Calculated properties

formula & symmetry & method & lowest optical phonon at the zone centre (negative if imaginary) [cm⁻¹] \\
\hline
orthorhombic Ca$_{3}$Pt$_{2}$Au & Cmmm & DFT-PBEsol & 18.21 \\
orthorhombic Fe$_{3}$Ni$_{2}$ & Pmna & EAM (force field) & -42.78 \\
orthorhombic RuIrCo$_{4}$ & Amm2 & SevenNet-0 (machine-learned potential) & 57.00 \\
trigonal At1 Co1 O6 Pb1 & P312 & PET-MAD-S 1.6 (machine-learned potential) & 88.96 \\
rhombohedral NbCo$_{2}$Ni & R-3m & SevenNet-l3i5 (machine-learned potential) & 73.33 \\
MnRhAs & P63mc & PET-OMat-S (machine-learned potential) & 68.65 \\
Bi4Sb2SeTe8 & Cm & SevenNet-0+D3(BJ) (machine-learned potential) & 26.25 \\
rhombohedral Mg$_{3}$Au$_{2}$Ag$_{2}$ & R-3m & EAM (force field) & 59.14 \\